- initially bare Si0.5Ge0.5(100), with buckled dimers (p(2×2)), after adsorbing 6.5 Br per nm², 1.23 nm² cell: HSE06//r2SCAN+rVV10 (remark: one random arrangement of the alloy; r2SCAN+rVV10 missed its lab check on level shifts) shift of the vacuum level from the unmodified surface, relative to the potential deep in the slab 0.87 eV
- hydroxylated α-Al<sub>2</sub>O<sub>3</sub>(0001) with 15.3 bridging OH/nm², after substitution of 15.3 OH/nm² by F, 1.37 nm² cell: r2SCAN+rVV10 shift of the vacuum level from the unmodified surface, relative to the potential deep in the slab 3.44 eV
- hydroxylated monoclinic HfO<sub>2</sub> (001) slab, 7.6 bridging OH per nm², 3.8 OH per nm² replaced by F, 1.05 nm² cell: rev-vdW-DF2//r2SCAN+rVV10 shift of the vacuum level from the unmodified surface, relative to the potential deep in the slab 0.76 eV
- initially bare wurtzite ZnO(10-10), after replacing 0.7 O per nm² by S, 1.34 nm² cell: RPBE//r2SCAN+rVV10 shift of the vacuum level from the unmodified surface, relative to the potential deep in the slab 0.12 eV
- H-terminated Si(100)-(2×1), one H per dimer atom, after substituting I for 0.8 H per nm², 1.18 nm² cell: rev-vdW-DF2//r2SCAN+rVV10 (remark: r2SCAN+rVV10 missed its lab check on level shifts) shift of the vacuum level from the unmodified surface, relative to the potential deep in the slab 0.18 eV
- AlN(10-10), with one F on each top Al and one H on each top N, after replacing 6.5 N per nm² by 3 F each, 0.93 nm² cell: rev-vdW-DF2//r2SCAN+rVV10 (remark: a rebuilt layer, which a real surface needn't reach) shift of the vacuum level from the unmodified surface, relative to the potential deep in the slab -0.56 eV
- initially bare InP(110), after adsorbing 6.1 HBr per nm², 1.47 nm² cell: HSE06//r2SCAN+rVV10 (remark: a rebuilt layer, which a real surface needn't reach; r2SCAN+rVV10 missed its lab check on level shifts) shift of the vacuum level from the unmodified surface, relative to the potential deep in the slab 1.62 eV
- initially pristine α-quartz SiO<sub>2</sub>(0001) siloxane surface in which 1.4 oxygen atoms per nm² have each been exchanged for 2 Cl, 1.44 nm² cell: rev-vdW-DF2//r2SCAN+rVV10 (remark: a rebuilt layer, which a real surface needn't reach) shift of the vacuum level from the unmodified surface, relative to the potential deep in the slab 0.03 eV
- anatase TiO<sub>2</sub>(101) with 5.2 HCl per nm² adsorbed on the clean surface, 1.16 nm² cell: rev-vdW-DF2//r2SCAN+rVV10 shift of the vacuum level from the unmodified surface, relative to the potential deep in the slab 0.68 eV
- initially clean Ge(100)-p(2×2) with buckled dimers after adsorption of 12.5 H atoms per nm², 1.28 nm² cell: rev-vdW-DF2//r2SCAN+rVV10 (remark: a rebuilt layer, which a real surface needn't reach; r2SCAN+rVV10 missed its lab check on level shifts) shift of the vacuum level from the unmodified surface, relative to the potential deep in the slab -0.08 eV
- originally pristine, bare β-phase Si<sub>3</sub>N<sub>4</sub>(10-10) surface with 3 O in place of 2 N at each of 2.3 locations per square nanometer, 1.32 nm² cell: r2SCAN+rVV10 (remark: a rebuilt layer, which a real surface needn't reach) shift of the vacuum level from the unmodified surface, relative to the potential deep in the slab -0.26 eV
- 4H-SiC(0001), with one H on each top Si atom, after adsorbing 2.0 HCl per nm², 0.98 nm² cell: r2SCAN+rVV10 (remark: a rebuilt layer, which a real surface needn't reach; on the hexagonally stacked one of this polytype's two terraces; this method missed its lab check on level shifts) shift of the vacuum level from the unmodified surface, relative to the potential deep in the slab 0.19 eV